{"compound": "Fe3AuAl4", "space_group": "P4/mmm", "method": "DFT (r2SCAN)", "Fermi-level DOS projected onto Fe 3d orbitals (per eV per Fe atom)": 1.31, "Fermi-level DOS projected onto Au 5d orbitals (per eV per Au atom)": 0.075, "Fermi-level DOS projected onto Al 3p orbitals (per eV per Al atom)": 0.13}
{"compound": "Zn9Fe3Zr", "space_group": "C2/m", "method": "DFT (r2SCAN)", "Fermi-level DOS projected onto Zr 4d orbitals (per eV per Zr atom)": 0.80, "Fermi-level DOS projected onto Fe 3d orbitals (per eV per Fe atom)": 0.82, "Fermi-level DOS projected onto Zn 3d orbitals (per eV per Zn atom)": 0.010}
{"compound": "Ta5Nb5W2", "space_group": "C2/m", "method": "DFT (r2SCAN)", "Fermi-level DOS projected onto Ta 5d orbitals (per eV per Ta atom)": 0.93, "Fermi-level DOS projected onto Nb 4d orbitals (per eV per Nb atom)": 0.99, "Fermi-level DOS projected onto W 5d orbitals (per eV per W atom)": 0.71}
{"compound": "NaTl-type ZnLi", "space_group": "Fd-3m", "method": "DFT (r2SCAN)", "Fermi-level DOS projected onto Zn 3d orbitals (per eV per Zn atom)": 0.005}
{"compound": "antiperovskite AlSm3C", "method": "DFT (r2SCAN)", "Fermi-level DOS projected onto Sm 5d orbitals (per eV per Sm atom)": 0.21, "Fermi-level DOS projected onto Al 3p orbitals (per eV per Al atom)": 0.24, "Fermi-level DOS projected onto C 2p orbitals (per eV per C atom)": 0.37}
{"compound": "CrRu5Ir6", "space_group": "Cmmm", "method": "DFT (r2SCAN)", "Fermi-level DOS projected onto Cr 3d orbitals (per eV per Cr atom)": 0.86, "Fermi-level DOS projected onto Ru 4d orbitals (per eV per Ru atom)": 1.05, "Fermi-level DOS projected onto Ir 5d orbitals (per eV per Ir atom)": 0.64}
{"compound": "InCuPd2", "space_group": "Pmmn", "method": "DFT (r2SCAN)", "Fermi-level DOS projected onto Pd 4d orbitals (per eV per Pd atom)": 0.19, "Fermi-level DOS projected onto Cu 3d orbitals (per eV per Cu atom)": 0.10, "Fermi-level DOS projected onto In 5s orbitals (per eV per In atom)": 0.065, "Fermi-level DOS projected onto In 5p orbitals (per eV per In atom)": 0.40}
{"compound": "ZnPt3Ni4", "space_group": "C2", "method": "DFT (r2SCAN)", "Fermi-level DOS projected onto Ni 3d orbitals (per eV per Ni atom)": 1.32, "Fermi-level DOS projected onto Pt 5d orbitals (per eV per Pt atom)": 0.61, "Fermi-level DOS projected onto Zn 3d orbitals (per eV per Zn atom)": 0.011}